Computed values

crystal & symmetry & case & functional & remark & conduction band minimum below the vacuum level [eV] & experiment \\
\hline
delafossite ScAgO2 & R-3m & (11-20) surface, 4.8 Å film & PBEsol & - & 2.5 & - \\
F6 In1 Ni1 & R$\bar{3}$ & (10$\bar{1}$0) slab, 5.8-Å-thick slab & PBEsol & - & 8.4 & - \\
Pb5Se2Te3 & R-3m & (11-20) surface, 6.7 Å film & PBEsol & - & 4.3 & - \\
Mg2CdSe3 & Cc & (010) surface, 6.3 Å film & N12-SX & - & 3.1 & - \\
Cd2 Hg2 Mg1 Te5 & Imm2 & (0 1 0) slab, 9.2-Å-thick slab & SCAN+rVV10 & - & 4.1 & - \\
Na2InGaSe4 & I-4 & (100) surface, 10.1 Å film & PBEsol & - & 4.1 & - \\
Ag2 Na1 Se2 Tl1 & P$\bar{3}$m1 & (11$\bar{2}$0) slab, 6.7-Å-thick slab & HISS+SOC & - & 3.8 & - \\
Mg3 Mn1 O4 & I4/mmm & (1 0 0) slab, 6.4-Å-thick slab & r²SCAN & not the ground state & 1.8 & - \\
As1 Bi1 Hg1 & R3m & (11$\bar{2}$0) slab, 10.0-Å-thick slab & HSE06 & doubtful: this k-mesh is coarse for a metal & 3.6 & - \\
tin dioxide & P$\bar{3}$m1 & ultrathin sheet, 3 monolayers & optB88-vdW & - & 6.6 & SnO2 (rutile, P42/mnm): electron affinity 4.5 eV (approximate, from conduction band minimum versus vacuum) \\
ZrTi3Se8 & - & neutral Zr-on-Ti antisite in a sheet, 36-atom cell & r²SCAN & - & 5.5 & - \\
RhBiSe & P213 & (001) surface, 9.4 Å film & MS1 & - & 4.6 & - \\